ωB97M-V//ωB97X-D3(BJ) gives the gas-phase ion-pair formation e⁻ + ZnMe(SiCl3) → ZnMe⁺ + SiCl3⁻ + e⁻ (remark: not checked against measurements) a thermochemical threshold energy at 0 K of 7.38 eV.
HSE06 hybrid DFT gives S_P in cubic AlP (net charge +1 e) a distance from S to Al (the 4 nearest Al) of 2.43 Å and a stretching force constant between S and Al (the 4 nearest Al) of 2.7 eV/Å².
r²SCAN+rVV10 on rescaled rev-vdW-DF2 geometries predicts that near-surface N migration away from the bulk at Al-terminated θ-CuAl2(001) (N areal density 1.4 nm⁻², from the energetically preferred site 2.15–5 Å below the surface to that in the top 2.15 Å) (remark: not checked against measurements) has an overall barrier (without zero-point energy) of 1.31 eV.
rev-vdW-DF2 on r²SCAN+rVV10 geometries gives one In atom on a free-standing pristine HfSe2 monolayer with the octahedral 1T structure (remark: not checked against measurements; may not be converged) a barrier to pass through the sheet from where it lands of 4.42 eV.
rev-vdW-DF2//r²SCAN+rVV10 gives the removal of one surface atom as MoF6(g) on monolayer MoS2 with 5.7 F per nm² adsorbed (A = 1.40 nm² per surface cell) (remark: not checked against measurements; a rebuilt layer, which a real surface needn't reach; an upper bound; its electronic state is in doubt) a removal energy (at the easiest site found, with any ligands taken from the surface) of -0.99 eV.
r²SCAN+rVV10 predicts that a previously adsorbate-free noncrystalline InGaZnO4 surface carrying 5.2 hydrogen adatoms per square nanometer (A = 1.16 nm² per surface cell) (remark: a rebuilt layer, which a real surface needn't reach; one patch of a glass that a learned potential made) has a mean Bader charge (added H bonded to 1 O) of 0.59 e and a mean H-O bond length (added H bonded to 1 O) of 0.969 Å.
r²SCAN+rVV10 predicts that H-terminated Si(110) (one H per top Si atom) with 3.2 H per nm² additionally adsorbed (A = 1.25 nm² per surface cell) (remark: a rebuilt layer, which a real surface needn't reach) has a mean Bader charge (added H bonded to 1 Si) of -0.67 e and a mean H-Si bond length (added H bonded to 1 Si) of 1.483 Å.
detailed balance with unit sticking on optB88-vdW//rev-vdW-DF2 predicts that adsorbed C2H4 on Mo(110) (remark: the same calculation in rev-vdW-DF2 missed its lab check on binding energies) has a log10 of the desorption rate constant in s⁻¹ (200 °C) of -0.9, a log10 of the desorption rate constant in s⁻¹ (300 °C) of 2.2 and a log10 of the desorption rate constant in s⁻¹ (400 °C) of 4.4.
transition-state theory with Eckart tunneling on PW6B95-D3(BJ)//ωB97X-D3(BJ) gives the gas-phase oxidative addition RhCl(PF3)2 + SiH2Cl2 → Rh(SiH2Cl)Cl2(PF3)2 (remark: the same calculation in ωB97M-V missed its lab check on rates; overstated, as the saddle lies below the reactants; may be far slower at low pressure) a log10 of the rate constant in cm³ molecule⁻¹ s⁻¹ (100 °C, high-pressure limit) of -10.5, a log10 of the rate constant in cm³ molecule⁻¹ s⁻¹ (200 °C, high-pressure limit) of -11.6, a log10 of the rate constant in cm³ molecule⁻¹ s⁻¹ (300 °C, high-pressure limit) of -12.3 and a log10 of the rate constant in cm³ molecule⁻¹ s⁻¹ (400 °C, high-pressure limit) of -12.8.
LAK ΔSCF on r²SCAN geometries predicts that an O atom (neighbours Zn at 1.92 Å (which has 4 O), Zn at 1.95 Å (4 O), Zn at 1.96 Å (4 O), Zn at 2.10 Å (3 O); 2.55 Å from the defect) at interstitial H (charge -1; as H on metal; nearest metals Zn at 1.7 Å, Zn at 2.0 Å, Zn at 2.2 Å, Zn at 3.0 Å and Ga at 3.2 Å) in Ga-Zn-O in the amorphous phase (Ga:Zn at. ratio 1:5) (remark: not checked against measurements; a learned potential made the glass; usually not the lowest form at this charge; without the cell's charged background, about 0.2 eV higher per unit of positive charge) has a core-level O 1s binding-energy shift (relative to its element's mean in the defect-free film) of -0.54 eV.
rev-vdW-DF2 gives the reaction HCN* → CH* + N* on Si/Ti-terminated C54-TiSi2(131) (axes a < b < c) (remark: this method missed its lab check; the surface itself rearranges) an activation barrier from the adsorbed reactant of 0.65 eV.
r²SCAN+rVV10 predicts that the reaction Hf* + 4 F* + 2 HNMe2(g) → Hf vacancy + HfF2(NMe2)2(g) + 2 HF(g) at a top Hf atom (originally bonded to 5 F and 1 O) on amorphous-phase HfO2, θ(F) = 6.7 nm⁻² (A = 1.19 nm² per surface cell) (remark: this method missed its lab check on which materials etch; one patch of a glass that a learned potential made; the surface is metastable, as it has a lower form) has an overall reaction energy per atom removed of 6.57 eV.